DFT results

Within PBEsol, tetragonal SiS2 is found to have a calculated band gap of 2.91 eV.